Within rev-vdW-DF2, the reaction Al(hfac)(CH3)* → Al(hfac)* + CH3* on Rh(100) (hfac: hexafluoroacetylacetonate) is found to have an Al-C bond length in the transition state (breaking bond) of 2.62 Å, an imaginary frequency of the transition state (magnitude, rigid slab) of 127 cm⁻¹, a net Bader charge of the adsorbate at the transition state of 0.19 e and a zero-point energy contribution to the forward activation barrier of -0.08 eV.

An arsenic atom occupying a nitrogen lattice site next to a native nitrogen interstitial in hexagonal GaN (N↑ − N↓ equivalent to 1 μB at q = +2 and 0 μB at q = +1) was studied in DFT-r2SCAN (remark: it has rearranged away from the named sites; one charge is never the lowest (negative U); the pair isn't bound at some charges; such barriers missed their lab check, and real ones can be far lower), where its classical electron capture barrier at charge +2 from the configuration coordinate diagram equals 0.42 eV, its Marcus barrier for conduction-band electron capture by the +2 charge state equals 0.54 eV, its classical barrier for hole capture at charge state +1 (configuration-coordinate diagram) equals 0.01 eV and its non-radiative hole-capture barrier by Marcus theory, starting from charge state +1 equals 0.00 eV.

The recoil ejection of HF from the surface of β-phase Si₃N₄(0001) carrying 6.0 NH₂ and 6.0 NH per nm², subsequently modified by 1.3 added HF per nm² (single trajectory, 1.511 eV kick to the whole HF along the outward normal, not covalently bound, F 0.94 Å below the topmost atom, 1.50 nm² surface cell at 0 K) was studied in r2SCAN molecular dynamics (remark: may be off, as the trajectory didn't conserve energy well), where its magnetic moment summed over the atomic spheres of the HF at 139.16 fs equals 0.00 μ_B and its magnetic moment summed over the atomic spheres of the HF at 165.68 fs equals 0.00 μ_B.

Within HSE06 ΔSCF on r2SCAN+rVV10 geometries, a surface O atom (bonded to H and Zn, and to Si of the adsorbate; 0.6 Å above the adsorbate-free surface's top heavy atom) beside intact adsorbed trisilylamine on hydroxyl-terminated wurtzite ZnO(0001) with bridging OH at a surface density of 5.6 nm⁻² (adsorption density 0.92 nm⁻²) (remark: its lab check passed, but had no case like this; the slab has an unscreened polarization field; the slab's own field lowers the top's lines by roughly 0.2 eV against the substrate's; at best metastable, as a reacted form is lower; a bond of the surface opens) is found to have an EB(O 1s) (adsorbate-free surface E_vac = 0, calibrated to one experimental line) of 535.44 eV and an O 1s chemical shift referenced to the substrate's own O 1s line of 2.33 eV.

Within DFT-r2SCAN, a titanium atom occupying a gallium lattice site next to a missing oxygen atom in β-Ga₂O₃ (mean bond lengths 2.00 Å to the 6 O neighbours of the Ga site and 2.01 Å to the 4 Ga neighbours of the O site, net magnetization 0 μB at charge +3 and 1 μB at charge +2) (remark: one charge is never the lowest (negative U); the pair isn't bound at some charges) is found to have a generalised configuration coordinate offset ΔQ between the +3 and +2 charge states of 1.60 amu^½ Å and a largest atomic displacement between the +3 and +2 charge states of 0.12 Å.

rock-salt MgO co-substituted on the Mg site by 1 Sc and 1 Li in 16 formula units (lowest-energy arrangement found, stress-free relaxation, SG I4/mmm, pseudocubic axes chosen so a ≤ b ≤ c, single domain at 0 K with strain fixed) was studied in DFT-PBEsol (remark: the same calculation in r2SCAN+rVV10 missed its lab check; r2SCAN+rVV10 misses the rise in permittivity seen in real (Be,Mg)O films), where its mean static dielectric constant ε0 equals 11.4, its static dielectric constant along a equals 11.3, its static relative permittivity along the b axis equals 11.3 and its εc(0) equals 11.6.

An O atom (bonded to 3 Ga at 1.84 to 1.95 Å) (the higher in coupling of 2 such) in In-Ga-O in the amorphous phase (In:Ga at. ratio 1:5) (defect-free quenched configuration #7) was studied in LAK on r2SCAN geometries (remark: such values missed their lab check; a learned potential made the glass), where its ¹⁷O NMR quadrupolar coupling parameter C_Q equals 5.04 MHz.

As on Ga's site next to Mg on Ga's site in zinc-blende GaAs in F-43m (charge +1, atom: As with 4 As at 2.44 to 2.49 Å, part of the defect) was studied in r2SCAN ΔSCF (remark: such values missed their lab check; one k-point can split like atoms by about 0.3 eV), where its initial-state As 3d binding-energy shift with respect to the pristine crystal equals 2.41 eV.

one N atom on free-standing monolayer 1H-MoS₂ lacking two S atoms, one from each face and as near each other as possible (activated complex for permeation) was studied in RPBE-D3(0) on r2SCAN+rVV10 geometries (remark: bonds of the sheet break open), where its total magnetic moment μ_tot (spin contribution) equals 1 μ_B.

A Ge atom (bonded to 4 Si at 2.39 to 2.40 Å; 3.9 Å from the defect's centre; 0.7 Å into the Si0.5Ge0.5 from the interface) at a Si vacancy (charge 0; 3.5 Å into the Si0.5Ge0.5 from the interface) in a stack of pseudomorphic Si0.5Ge0.5 on Si(001) was studied in PBEsol ΔSCF on HSE06 geometries (remark: atoms' shifts narrowly missed their lab check; one small model of the interface), where its Ge 2p binding energy minus its average over interior sites of the Si₀.₅Ge₀.₅ without the defect equals -0.12 eV, its initial-state part of ΔEB(Ge 2p) w.r.t. the mean EB of interior sites in Si₀.₅Ge₀.₅ with the defect absent equals -0.09 eV and its Ge 2p core-level shift due to final-state screening, measured from the interior average of the Si₀.₅Ge₀.₅ with the defect absent equals -0.03 eV.

Within r2SCAN ΔSCF on r2SCAN+rVV10 geometries, an N atom (bonded to 3 F, and to Hf of the surface) of intact adsorbed NF3 on fluorinated monoclinic HfO2(001), with 7.6 bridging F per nm² (coverage 0.95 per nm²) (remark: its lab check passed, but had no case like this; one of several forms of this termination; the surface is metastable, as it has a lower form; at best metastable, as a reacted form is lower; less sure, as electrons probably drifted into a level that the hole pulls down) is found to have an EB(N 1s) (adsorbate-free surface E_vac = 0, calibrated to one experimental line) of 413.60 eV.

Within harmonic transition-state theory on RPBE//rev-vdW-DF2, Si₂H₆* → SiH₃SiH₂* + H* on Mo₃Si(110), Si-terminated, 3.7 N(CH₃)₂ nm⁻² precoverage (cell cross-section 1.35 nm^2) (remark: the layer rearranges into a higher form than its reference, and a lower one may exist; an adsorbate has partly split; an adsorbed state may be short-lived; the saddle has no imaginary mode on a rigid slab; the search may have missed a lower arrangement of the layer) is found to have a log10 of the rate constant of the forward reaction in s⁻¹ at 200 °C of 11.5, a log10 of the rate constant of the forward reaction in s⁻¹ at 300 °C of 11.7 and a log10 of the rate constant of the forward reaction in s⁻¹ at 400 °C of 11.9.

Within RPBE-D3//r2SCAN+rVV10, ZrCp(NMe2)3 adsorbed on α-cristobalite SiO2(101) with 4.9 F per nm² (adsorbed without dissociation, 0.61/nm²) (remark: not checked against measurements; at best metastable, as a reacted form is lower in r2SCAN+rVV10) is found to have an adsorption energy (negative if bound) of -0.58 eV.

Within DFT-r2SCAN, an O atom (bonded to 2 Ga and 1 Zn; 3.64 Å from the defect) at interstitial H (charge -1; as H on metal; nearest metals Zn at 1.6 Å, In at 1.9 Å, Zn at 2.4 Å, Zn at 2.5 Å and Ga at 2.9 Å) in amorphous In-Ga-Zn oxide (In:Ga:Zn = 2:1:3) (remark: such values missed their lab check; a learned potential made the glass; usually not the lowest form at this charge) is found to have a ¹⁷O NMR quadrupolar coupling parameter C_Q of 5.32 MHz and a η (EFG) of 0.41.

an N vacancy plus F close to the interface between Si₃N₄ and a polar face of GaN (interface 1, GaN (0001) (Ga face)/amorphous Si₃N₄, d = 5.1 Å into the Si₃N₄) was studied in DFT-HSE06 (remark: one site in one model; includes a wider rearrangement of the stack; the carrier is trapped on other atoms nearby; not checked against measurements), where its energy released on binding a free F atom, with the defect in charge state +2 both before and after equals 5.09 eV.

Cl on C's site next to P on Si's site in 4H-SiC in P63mc (4H polytype, charge +2, Cs symmetry, local vibrational mode: the 3rd highest of 3, mostly of atoms other than the defect's P, in a phonon gap) was studied in DFT-r2SCAN, where its greater of the fractional contributions to the mode kinetic energy from the 2 C neighbours 1.81 Å away from the P of the defect equals 0.32, its mode KE fraction on one C at 1.81 Å from defect P (lower of 2 values) equals 0.26, its greater of the fractional contributions to the mode kinetic energy from the 2 Si neighbours 2.43 Å away from the P of the defect equals 0.11 and its mode KE fraction on one Si at 2.43 Å from defect P (lower of 2 values) equals 0.09.

Within LAK on r2SCAN geometries, an O atom (bonded to 2 In and 2 Zn; 3.92 Å from the defect) at an O vacancy holding two H (charge +2; as one H on metal and a hydroxyl; the missing O was bonded to 2 In and 2 Zn; nearest metals Zn at 1.9 Å, In at 2.4 Å, Zn at 2.7 Å, In at 2.7 Å and Zn at 3.1 Å) in In-Zn-O in the amorphous phase (In:Zn at. ratio 1:2) (remark: such values missed their lab check; a learned potential made the glass) is found to have a ¹⁷O NMR quadrupolar coupling parameter C_Q of 0.89 MHz.

An O atom (bonded to 2 Si at 1.62 to 1.66 Å with an angle of 142°; 3.3 Å from the defect's centre; 0.9 Å into the amorphous SiO2 from the interface) at a Si dangling bond (backed by three Si, a centre of the Pb family) (charge 0; spin moment 1 μB; 0.8 Å into the Si0.75Ge0.25 from the interface) in a stack of SiO2 on Si0.75Ge0.25(110) strained to Si was studied in r2SCAN ΔSCF on HSE06 geometries (remark: atoms' shifts narrowly missed their lab check; one small model of the interface; the mean of any spin-split line), where its oxygen 1s binding energy minus its average over the interior of the amorphous SiO₂ lacking the defect equals -0.91 eV.

Within DFT-HSE06, an In atom (bonded to 6 O at 2.03 to 2.36 Å; bonded to the added O; 0.9 Å into the amorphous In3GaZn2O8 from the interface) at interstitial O (charge -2; 0.7 Å into the amorphous HfO2 from the interface) in a stack of amorphous In₃GaZn₂O₈ with an amorphous HfO₂ overlayer (remark: one small model of the interface; includes a wider rearrangement of the stack) is found to have an In IAO charge (ground state) of 1.16 e.

Within B3LYP-D4/C-PCM, the SiO₂ cluster model Si(OSiH₃)₂(OH)-OH at the first transition state of its H₃PO₄-facilitated Si–O hydrolysis in water (3 further explicit waters, etchant at 1 mol/L, associative path; at this point: Si-O forms) is found to have an interatomic distance r(Si-O) for the bond to the departing group of 1.642 Å, a magnitude of the unstable-mode frequency of 72 cm⁻¹, a silicon–oxygen separation along the forming bond of 2.245 Å and an angle between the incoming and leaving groups at the reaction center of 82 degrees.

Within optB88-vdW//rev-vdW-DF2, Mo((CH3)3CN)2(N(CH3)2)2 adsorbed on Mo(110) precovered with 5.7 CH3 per nm² (cell cross-section 1.75 nm^2) (remark: the same calculation in rev-vdW-DF2 missed its lab check on clean surfaces) is found to have an adsorption energy E_ads (negative = bound) of -1.13 eV.

oxygen vacancy in amorphous InGaZnO₄ (number of atoms: 168, sample index: 4) was studied in HISS + transition-state theory with r2SCAN prefactors (remark: a learned potential made the glass; not checked against measurements), where its common logarithm of the defect's effective diffusion coefficient in cm² s⁻¹, 100 °C, EF = EC, trapping at charge 0 included equals -24.2, its common logarithm of the defect's effective diffusion coefficient in cm² s⁻¹, 200 °C, EF = EC, trapping at charge 0 included equals -19.3 and its common logarithm of the defect's effective diffusion coefficient in cm² s⁻¹, 300 °C, EF = EC, trapping at charge 0 included equals -16.1.

Within HSE06 on r2SCAN geometries, an O atom (bonded to 2 In and 1 Ga; to 2 In and 2 Ga without the defect; 2.69 Å from the defect) at an O vacancy holding one H (charge -1; as H on metal; the missing O was bonded to 1 In, 1 Ga and 1 Zn; nearest metals Zn at 1.9 Å, Ga at 1.9 Å, In at 2.2 Å, Ga at 3.2 Å and In at 3.7 Å) in amorphous In-Ga-Zn oxide (In:Ga:Zn = 3:2:1) (remark: such values missed their lab check; a learned potential made the glass; metals trap two of the electrons, and in HSE06 such forms are almost never as stable as charge +1) is found to have a ¹⁷O NMR quadrupolar coupling parameter C_Q of -3.83 MHz.

the reaction Al(CH3)Cl* → Al(CH3)* + Cl* on Al/Ru-terminated RuAl(110) was studied in harmonic transition-state theory on optB88-vdW//rev-vdW-DF2 (remark: the same calculation in rev-vdW-DF2 missed its lab check on barriers), where its log10 of the rate constant of the forward reaction in s⁻¹ at 200 °C equals 11.3, its log10 of the rate constant of the forward reaction in s⁻¹ at 300 °C equals 11.5, its log10 of the rate constant of the forward reaction in s⁻¹ at 400 °C equals 11.6 and its log10 of the reverse rate constant in s⁻¹ at 300 °C, per site at unit coverages equals 11.2.